{"formula": "monoclinic NbZrV2Se8", "sg": "P2/m, monoclinic", "case": "at p = 1 GPa", "xc": "r²SCAN+D3(BJ)", "volume [Å³/atom]": 21.3}
{"formula": "monoclinic BaAl2ZrO6", "sg": "P2_1/c, monoclinic", "xc": "rigid-ion Morse (force field)", "volume [Å³/atom]": 13.3}
{"formula": "rhombohedral ZrTi6Sn4", "sg": "R-3m, rhombohedral", "case": "+1% (0001) biaxial strain", "xc": "PET-MAD-S 1.6 (machine-learned potential)", "volume [Å³/atom]": 19.6}
{"formula": "trigonal Zr2Sn2S5Se3", "sg": "P3m1, trigonal", "case": "at p = 2 GPa", "xc": "PET-MAD-S 1.6+D3(BJ) (machine-learned potential)", "volume [Å³/atom]": 22.7}
{"formula": "AlGaS2Te", "sg": "Imm2", "xc": "r2SCAN meta-GGA", "volume [Å³/atom]": 25.8}
{"formula": "tetragonal W4Mo3", "sg": "I4/mmm, tetragonal", "xc": "r2SCAN meta-GGA", "volume [Å³/atom]": 15.8}
{"formula": "monoclinic Sr3MoO6", "sg": "P2_1/c, monoclinic", "xc": "PET-MAD-S 1.6 (machine-learned potential)", "volume [Å³/atom]": 14.7}
{"formula": "rhombohedral B4N2PSb", "sg": "R3m, rhombohedral", "xc": "r²SCAN+rVV10", "volume [Å³/atom]": 10.7}
{"formula": "trigonal Y2Ag4In3", "sg": "P-3m1, trigonal", "xc": "PET-OMat-S (machine-learned potential)", "volume [Å³/atom]": 22.1}
{"formula": "orthorhombic Ti6CrMn5", "sg": "Cmmm, orthorhombic", "xc": "MACE-MPA-0 (machine-learned potential)", "volume [Å³/atom]": 13.3}
{"formula": "C8H6N2O2Te4", "sg": "P-1", "case": "+1% biaxial strain in the (010) plane", "xc": "HSE06+D3(BJ)", "volume [Å³/atom]": 14.1}
{"formula": "hexagonal Sb2Si3S9", "sg": "P6_3/m, hexagonal", "case": "-2% (0001) biaxial strain", "xc": "r²SCAN+D3(BJ)", "volume [Å³/atom]": 25.0}
{"formula": "orthorhombic LaAuSnS3", "sg": "Cmcm, orthorhombic", "xc": "DFT (PBEsol)", "volume [Å³/atom]": 25.2}
{"formula": "BaCa2Sn", "sg": "Cmcm", "case": "-0.8% biaxial strain in the (001) plane", "xc": "HISS", "volume [Å³/atom]": 40.5}
{"formula": "orthorhombic BaPd2Cd", "sg": "Pmmn, orthorhombic", "xc": "SevenNet-l3i5 (machine-learned potential)", "volume [Å³/atom]": 26.3}
{"formula": "monoclinic Ta3Ir2PdGaAlIn", "sg": "Pm, monoclinic", "case": "+0.75% [001] uniaxial strain", "xc": "PET-OMat-S (machine-learned potential)", "volume [Å³/atom]": 16.5}